Calculated properties

DFT-r2SCAN predicts that tetragonal NbRh6Sn (space group P4/mmm, #123) has a resistivity × MFP, worst axis of 18.0 ×10⁻¹⁶ Ω m².

DFT-r2SCAN gives orthorhombic HfIr6Ga5 (space group Immm, #71) a resistivity × MFP, worst axis of 30.3 ×10⁻¹⁶ Ω m².

DFT-r2SCAN predicts that monoclinic Sr2Ca (space group C2/m, #12) has a resistivity × MFP, worst axis of 208 ×10⁻¹⁶ Ω m².

DFT-r2SCAN gives Ba6MgZn (space group I4/mmm) a resistivity × MFP, worst axis of 81.4 ×10⁻¹⁶ Ω m².

DFT-r2SCAN predicts that orthorhombic Mg2Ni2Al (space group Immm, #71) has a resistivity × MFP, worst axis of 16.0 ×10⁻¹⁶ Ω m².

DFT-r2SCAN gives Sc2NiIr3 (space group R-3m) a resistivity × MFP, worst axis of 12.3 ×10⁻¹⁶ Ω m².

DFT-r2SCAN gives HfPdSi (space group P21/m) a resistivity × MFP, worst axis of 66.2 ×10⁻¹⁶ Ω m².

DFT-r2SCAN predicts that tetragonal YZr2Pt9 (space group P4/mmm, #123) has a resistivity × MFP, worst axis of 29.5 ×10⁻¹⁶ Ω m².

DFT-r2SCAN gives tetragonal SrRhPdSi2 (space group I-4m2, #119) a resistivity × MFP, worst axis of 17.3 ×10⁻¹⁶ Ω m².

DFT-r2SCAN gives tetragonal MgAg2In (space group P4/mmm, #123) a resistivity × MFP, worst axis of 14.0 ×10⁻¹⁶ Ω m².

DFT-r2SCAN predicts that rhombohedral Ti3N (space group R-3c, #167) has a resistivity × MFP, worst axis of 19.5 ×10⁻¹⁶ Ω m².

DFT-r2SCAN gives tetragonal Sr2Pd4InGe3 (space group P-4m2, #115) a resistivity × MFP, worst axis of 28.6 ×10⁻¹⁶ Ω m².

DFT-r2SCAN predicts that Ca3Ga2Si2 (space group C2/m) has a resistivity × MFP, worst axis of 49.2 ×10⁻¹⁶ Ω m².

DFT-r2SCAN gives monoclinic Sr3Au2P4 (space group C2/m, #12) a resistivity × MFP, worst axis of 98.0 ×10⁻¹⁶ Ω m².

DFT-r2SCAN gives orthorhombic Mg2RuB6 (space group Pbam, #55) a resistivity × MFP, worst axis of 51.5 ×10⁻¹⁶ Ω m².

r2SCAN+rVV10 gives hexagonal BaLaSe2 (space group P63/mmc, #194) a resistivity × MFP, worst axis of 26.2 ×10⁻¹⁶ Ω m².

r2SCAN+rVV10 predicts that Ac2Ni2Br (space group R-3m) has a resistivity × MFP, worst axis of 73.7 ×10⁻¹⁶ Ω m².

DFT-r2SCAN gives monoclinic Ni3Pt4Al2 (space group C2/m, #12) a resistivity × MFP, worst axis of 16.1 ×10⁻¹⁶ Ω m² and a current spin polarization of 59 %.

DFT-r2SCAN predicts that monoclinic LaCu2Sn2 (space group P21/m, #11) has a resistivity × MFP, worst axis of 25.1 ×10⁻¹⁶ Ω m².

DFT-r2SCAN predicts that YZrGa6 (space group P4/mmm) has a resistivity × MFP, worst axis of 14.8 ×10⁻¹⁶ Ω m².

DFT-r2SCAN predicts that orthorhombic Hf3Zr4Ti (space group Pmm2, #25) has a resistivity × MFP, worst axis of 16.7 ×10⁻¹⁶ Ω m² and a current spin polarization of -7 %.

r2SCAN+rVV10 gives hexagonal PtTe2 (platinum ditelluride) (space group P63mc, #186) a resistivity × MFP, worst axis of 40.7 ×10⁻¹⁶ Ω m².

DFT-r2SCAN predicts that rhombohedral Li2Pt3Sb2 (space group R3m, #160) has a resistivity × MFP, worst axis of 16.1 ×10⁻¹⁶ Ω m².

DFT-r2SCAN gives orthorhombic ThRuAl (space group Pnma, #62) a resistivity × MFP, worst axis of 45.8 ×10⁻¹⁶ Ω m².

DFT-r2SCAN predicts that tetragonal Th2RuPt3Si4 (space group P-4m2, #115) has a resistivity × MFP, worst axis of 49.5 ×10⁻¹⁶ Ω m².

DFT-r2SCAN gives orthorhombic MnPdRhS4 (space group Imma, #74) a resistivity × MFP, worst axis of 29.4 ×10⁻¹⁶ Ω m² and a current spin polarization of 39 %.

DFT-r2SCAN predicts that tetragonal LaScP (space group P4/nmm, #129) has a resistivity × MFP, worst axis of 49.8 ×10⁻¹⁶ Ω m² and a current spin polarization of 55 %.

DFT-r2SCAN predicts that orthorhombic Ni4GeP (space group Pnma, #62) has a resistivity × MFP, worst axis of 24.1 ×10⁻¹⁶ Ω m².

DFT-r2SCAN gives tetragonal Ti3Ru2 (space group P4/mmm, #123) a resistivity × MFP, worst axis of 28.4 ×10⁻¹⁶ Ω m².

DFT-r2SCAN predicts that Ca2Pt6BP (space group Pmmn) has a resistivity × MFP, worst axis of 34.8 ×10⁻¹⁶ Ω m².

DFT-r2SCAN gives monoclinic AgS2 (space group P2/c, #13) a resistivity × MFP, worst axis of 250 ×10⁻¹⁶ Ω m².

DFT-r2SCAN predicts that tetragonal Ti2V2Zn (space group I4/mmm, #139) has a resistivity × MFP, worst axis of 29.7 ×10⁻¹⁶ Ω m².